DFT results

We ran transition-state theory on optB88-vdW//r2SCAN+rVV10 on the reaction Ru(chd)(CO)3 → Ru(chd)(CO)2* + CO (Ru(chd)(CO)3 = tricarbonyl(1,3-cyclohexadiene)ruthenium) at a full inhibitor layer of trimethoxy(propyl)silane (bound by Si(nPr)(OMe)3 + H* → SiC5H13O2* + CH4O; 2.8 per nm²), less one molecule per cell, on OH-terminated amorphous SiO2 (4.1 OH nm⁻²) (1.45 nm² cell, gas at 10 Pa) (remark: not checked against measurements; an unconfirmed saddle; one patch of a glass that a learned potential made; the separated products may be too high; the slab has a lower form; with estimated vibrations) and found that its log10 of the net rate per site in s⁻¹, ignoring competing reactions (150 °C) is -8.8, its log10 of the net rate per site in s⁻¹, ignoring competing reactions (250 °C) is -7.4 and its log10 of the net rate per site in s⁻¹, ignoring competing reactions (350 °C) is -6.5.
When the reaction Hf(NMe2)4 → C8H23HfN4* + H* (by C-H scission; Hf(NMe2)4 = tetrakis(dimethylamido)hafnium) at a full inhibitor layer of pyridine (bound by pyridine → C5H4N* + ½ H2; 4.7 per nm²) on bare Cu(111) (1.48 nm² cell, gas at 10 Pa) is calculated with transition-state theory on optB88-vdW//r2SCAN+rVV10 (remark: not checked against measurements; a product has no bond to the surface, and might desorb; assumes that the H is carried off; the inhibitors move aside, over an unknown barrier; with estimated vibrations), the log10 of the net rate per site in s⁻¹, ignoring competing reactions (150 °C) is -28.7, the log10 of the net rate per site in s⁻¹, ignoring competing reactions (250 °C) is -24.3 and the log10 of the net rate per site in s⁻¹, ignoring competing reactions (350 °C) is -21.2.
We ran transition-state theory on optB88-vdW//r2SCAN+rVV10 on the reaction O-H* + TiCl4 → O-TiCl3* + HCl at a full inhibitor layer of aniline (bound by aniline + OH* → C6H6N* + H2O; 2.7 per nm²) on amorphous TiO2 with 4.1 OH per nm² (1.46 nm² cell, gas at 10 Pa) (remark: not checked against measurements; one patch of a glass that a learned potential made; with estimated vibrations) and found that its log10 of the net rate per site in s⁻¹, ignoring competing reactions (150 °C) is 2.9, its log10 of the net rate per site in s⁻¹, ignoring competing reactions (250 °C) is 4.2 and its log10 of the net rate per site in s⁻¹, ignoring competing reactions (350 °C) is 4.2.
We ran transition-state theory on r2SCAN+rVV10 on the reaction O-H* + Ru(tmm)(CO)3 → O-Ru(CO)3(tmm·H)* (Ru(tmm)(CO)3 = tricarbonyl(trimethylenemethane)ruthenium) at a full inhibitor layer of bis(dimethylamino)dimethylsilane (bound by SiMe2(NMe2)2 + H* → SiC4H12N* + C2H7N; 1.7 per nm²), less one molecule per cell, on OH-terminated amorphous HfO2 (6.7 OH nm⁻²) (1.19 nm² cell, gas at 10 Pa) (remark: not checked against measurements; one patch of a glass that a learned potential made; the product can fall back, so it assumes a further step that takes 1 s; with estimated vibrations) and found that its log10 of the net rate per site in s⁻¹, ignoring competing reactions (150 °C) is -10.0, its log10 of the net rate per site in s⁻¹, ignoring competing reactions (250 °C) is -10.4 and its log10 of the net rate per site in s⁻¹, ignoring competing reactions (350 °C) is -11.1.
When the reaction HfCp2Me2 → Hf(C5H5)2Me* + Me* (HfCp2Me2 = bis(cyclopentadienyl)dimethylhafnium) at a full inhibitor layer of trimethoxy(propyl)silane (bound by Si(nPr)(OMe)3 → SiC5H13O2* + CH2O* + ½ H2; 2.0 per nm²), less one molecule per cell, on bare (110) face of tungsten (1.48 nm² cell, gas at 10 Pa) is calculated with transition-state theory on optB88-vdW//r2SCAN+rVV10 (remark: not checked against measurements; from a constrained structure, not a true saddle; the product can fall back, so it assumes a further step that takes 1 s; the reference layer relaxed to a lower form; the true top may be higher; with estimated vibrations), the log10 of the net rate per site in s⁻¹, ignoring competing reactions (150 °C) is -10.7, the log10 of the net rate per site in s⁻¹, ignoring competing reactions (250 °C) is -8.8 and the log10 of the net rate per site in s⁻¹, ignoring competing reactions (350 °C) is -9.7.
When the reaction N-H* + Ge2H6 → N-GeH3* + GeH4 on a-Si3N4 with 4.3 NH2/nm² and 4.3 NH/nm² (1.16 nm² cell, gas at 10 Pa) is calculated with transition-state theory on r2SCAN+rVV10 (remark: this method missed its lab check on sticking probabilities; its edge-sharing tetrahedra may be unusually reactive; one patch of a glass that a learned potential made; the slab has a lower form), the log10 of the net rate per site in s⁻¹, ignoring competing reactions (150 °C) is -12.2, the log10 of the net rate per site in s⁻¹, ignoring competing reactions (250 °C) is -9.8, the log10 of the net rate per site in s⁻¹, ignoring competing reactions (350 °C) is -8.2 and the log10 of the net rate per site in s⁻¹, ignoring competing reactions (450 °C) is -7.0.
We ran transition-state theory on r2SCAN+rVV10 on the reaction O-H* + HfCl4 → O-HfCl3* + HCl at a full inhibitor layer of aniline (bound by aniline + OH* → C6H6N* + H2O; 2.7 per nm²), less one molecule per cell, on amorphous MoO3 with 4.1 OH per nm² (a model of molybdenum's native oxide) (1.46 nm² cell, gas at 10 Pa) (remark: not checked against measurements; a structure isn't fully relaxed; from a constrained structure, not a true saddle; one patch of a glass that a learned potential made; with estimated vibrations) and found that its log10 of the net rate per site in s⁻¹, ignoring competing reactions (150 °C) is 4.2, its log10 of the net rate per site in s⁻¹, ignoring competing reactions (250 °C) is 4.1 and its log10 of the net rate per site in s⁻¹, ignoring competing reactions (350 °C) is 4.1.
When the reaction C3H7Cl2Si* + H* → C3H8 + Cl2Si* at a full inhibitor layer of trichloro(propyl)silane (bound by Si(nPr)Cl3 + H* → SiC3H7Cl2* + HCl; 2.7 per nm²) on OH-terminated amorphous Al2O3 (7.2 OH nm⁻²) (1.11 nm² cell) is calculated with transition-state theory on optB88-vdW//r2SCAN+rVV10 (remark: r2SCAN+rVV10 missed its lab check on layers' densities and losses; a lower path may exist; one patch of a glass that a learned potential made; the loss may only thin the layer; the saddle may be that of another motion; the slab has a lower form; with estimated vibrations), the log10 of the net rate per site in s⁻¹, ignoring competing reactions (150 °C) is -13.6, the log10 of the net rate per site in s⁻¹, ignoring competing reactions (250 °C) is -8.6, the log10 of the net rate per site in s⁻¹, ignoring competing reactions (350 °C) is -5.2 and the log10 of the net rate per site in s⁻¹, ignoring competing reactions (450 °C) is -2.8.
We ran transition-state theory on rev-vdW-DF2//r2SCAN+rVV10 on the reaction HfCp(NMe2)3 → C11H22HfN3* + H* (by C-H scission; HfCp(NMe2)3 = (cyclopentadienyl)tris(dimethylamido)hafnium) at a full inhibitor layer of diethyl sulfide (bound by Et2S → C2H5S* + C2H5*; 2.5 per nm²) on bare (0001) face of ruthenium (1.57 nm² cell, gas at 10 Pa) (remark: not checked against measurements; an unconfirmed saddle; assumes that the H is carried off; the inhibitors move aside, over an unknown barrier; with estimated vibrations) and found that its log10 of the net rate per site in s⁻¹, ignoring competing reactions (150 °C) is -11.8, its log10 of the net rate per site in s⁻¹, ignoring competing reactions (250 °C) is -10.9 and its log10 of the net rate per site in s⁻¹, ignoring competing reactions (350 °C) is -10.3.
We ran transition-state theory on ωB97M-V//r2SCAN+rVV10 on the reaction O-H* + Hf(NMe2)4 → O-Hf(NMe2)3* + HNMe2 (with further changes of bonds; Hf(NMe2)4 = tetrakis(dimethylamido)hafnium) on OH-functionalized 4H-SiC(0001) with one group on each top-layer Si atom (0.98 nm² cell, gas at 10 Pa) (remark: r2SCAN+rVV10 missed its lab check on sticking probabilities; includes a surface proton's move; no saddle was found; on the hexagonally stacked one of this polytype's two terraces; other bonds change too) and found that its log10 of the net rate per site in s⁻¹, ignoring competing reactions (150 °C) is 4.1, its log10 of the net rate per site in s⁻¹, ignoring competing reactions (250 °C) is 4.0, its log10 of the net rate per site in s⁻¹, ignoring competing reactions (350 °C) is 3.0 and its log10 of the net rate per site in s⁻¹, ignoring competing reactions (450 °C) is 1.6.
We ran transition-state theory on rev-vdW-DF2//r2SCAN+rVV10 on the reaction Ru(tmm)(CO)3 → Ru(tmm)(CO)2* + CO (Ru(tmm)(CO)3 = tricarbonyl(trimethylenemethane)ruthenium) at a full inhibitor layer of acetic acid (bound by AcOH + OH* → C2H3O2* + H2O; 3.4 per nm²), less one molecule per cell, on amorphous WO3 with 4.1 OH/nm² (model of the native oxide on W) (1.46 nm² cell, gas at 10 Pa) (remark: not checked against measurements; from a constrained structure, not a true saddle; one patch of a glass that a learned potential made; the separated products may be too high; with estimated vibrations) and found that its log10 of the net rate per site in s⁻¹, ignoring competing reactions (150 °C) is -15.0, its log10 of the net rate per site in s⁻¹, ignoring competing reactions (250 °C) is -12.2 and its log10 of the net rate per site in s⁻¹, ignoring competing reactions (350 °C) is -10.4.
We ran transition-state theory on r2SCAN+rVV10 on the reaction [C2H3O2]* + Ru(tmm)(CO)3 → [C2H3O2]Ru(tmm)(CO)2* + CO (Ru(tmm)(CO)3 = tricarbonyl(trimethylenemethane)ruthenium) at a full inhibitor layer of acetic acid (bound by AcOH → C2H3O2* + ½ H2; 6.8 per nm²), less one molecule per cell, on bare (0001) face of cobalt (1.47 nm² cell, gas at 10 Pa) (remark: not checked against measurements; an upper limit; from a constrained structure, not a true saddle; the final products' energy is unknown; the true top may be higher; with estimated vibrations) and found that its log10 of the net rate per site in s⁻¹, ignoring competing reactions (150 °C) is -17.6, its log10 of the net rate per site in s⁻¹, ignoring competing reactions (250 °C) is -14.6 and its log10 of the net rate per site in s⁻¹, ignoring competing reactions (350 °C) is -12.4.
When the reaction MoCl5 → MoCl4* + Cl* at a full inhibitor layer of butylamine (bound by BuNH2 → C4H10N* + ½ H2; 5.6 per nm²) on pristine TiN(100) (1.78 nm² cell, gas at 10 Pa) is calculated with transition-state theory on r2SCAN+rVV10 (remark: not checked against measurements; a product has no bond to the surface, and might desorb; from a constrained structure, not a true saddle; the adsorbed precursor is ionized, so this holds only at about one per cell; the product can fall back, so it assumes a further step that takes 1 s; with estimated vibrations), the log10 of the net rate per site in s⁻¹, ignoring competing reactions (250 °C) is 1.6, the log10 of the net rate per site in s⁻¹, ignoring competing reactions (400 °C) is -1.0 and the log10 of the net rate per site in s⁻¹, ignoring competing reactions (550 °C) is -3.5.
We ran transition-state theory on optB88-vdW//r2SCAN+rVV10 on the reaction [C4H12NSi]* + Ru(tmm)(CO)3 → [C4H12NSi]Ru(tmm)(CO)2* + CO (Ru(tmm)(CO)3 = tricarbonyl(trimethylenemethane)ruthenium) at a full inhibitor layer of bis(dimethylamino)dimethylsilane (bound by SiMe2(NMe2)2 + H* → SiC4H12N* + C2H7N; 1.4 per nm²), less one molecule per cell, on model native oxide of Cu: Cu2O(100), bridging OH coverage 5.6 per nm² (1.43 nm² cell, gas at 10 Pa) (remark: not checked against measurements; an unconfirmed saddle; with estimated vibrations) and found that its log10 of the net rate per site in s⁻¹, ignoring competing reactions (150 °C) is -17.5, its log10 of the net rate per site in s⁻¹, ignoring competing reactions (250 °C) is -14.3 and its log10 of the net rate per site in s⁻¹, ignoring competing reactions (350 °C) is -12.1.
When the reaction O-H* + Ru(EtCp)2 → O-Ru(EtCp)* + EtCpH (Ru(EtCp)2 = bis(ethylcyclopentadienyl)ruthenium) at a full inhibitor layer of butylphosphonic acid (bound by BuPO3H2 + OH* → PC4H10O3* + H2O; 4.7 per nm²), less one molecule per cell, on OH-terminated amorphous Ta2O5 (4.7 OH nm⁻²) (1.27 nm² cell, gas at 10 Pa) is calculated with transition-state theory on ωB97M-V//r2SCAN+rVV10 (remark: not checked against measurements; from a constrained structure, not a true saddle; one patch of a glass that a learned potential made; the reference layer relaxed to a lower form; the separated products may be too high; the slab has a lower form; with estimated vibrations), the log10 of the net rate per site in s⁻¹, ignoring competing reactions (150 °C) is -27.9, the log10 of the net rate per site in s⁻¹, ignoring competing reactions (250 °C) is -23.1 and the log10 of the net rate per site in s⁻¹, ignoring competing reactions (350 °C) is -19.7.
We ran transition-state theory on rev-vdW-DF2//r2SCAN+rVV10 on the reaction Ru(EtCp)2 → C14H17Ru* + H* (by C-H scission; Ru(EtCp)2 = bis(ethylcyclopentadienyl)ruthenium) at a full inhibitor layer of bis(dimethylamino)dimethylsilane (bound by SiMe2(NMe2)2 → SiC6H17N2* + ½ H2; 2.0 per nm²), less one molecule per cell, on bare (110) face of molybdenum (1.54 nm² cell, gas at 10 Pa) (remark: not checked against measurements; an unconfirmed saddle; assumes that the H is carried off; the inhibitors move aside, over an unknown barrier; with estimated vibrations) and found that its log10 of the net rate per site in s⁻¹, ignoring competing reactions (150 °C) is 4.2, its log10 of the net rate per site in s⁻¹, ignoring competing reactions (250 °C) is 4.1 and its log10 of the net rate per site in s⁻¹, ignoring competing reactions (350 °C) is 4.1.
When the reaction N-H* + Si2H6 → N-SiH3* + SiH4 on a-Si2N2O surface with 1.7 NH2 nm⁻², 3.4 OH nm⁻² and 3.4 NH nm⁻² (1.18 nm² cell, gas at 10 Pa) is calculated with transition-state theory on r2SCAN+rVV10 (remark: this method missed its lab check on sticking probabilities; its edge-sharing tetrahedra may be unusually reactive; one patch of a glass that a learned potential made; the slab has a lower form; with estimated vibrations), the log10 of the net rate per site in s⁻¹, ignoring competing reactions (150 °C) is -15.1, the log10 of the net rate per site in s⁻¹, ignoring competing reactions (250 °C) is -12.1, the log10 of the net rate per site in s⁻¹, ignoring competing reactions (350 °C) is -10.0 and the log10 of the net rate per site in s⁻¹, ignoring competing reactions (450 °C) is -8.5.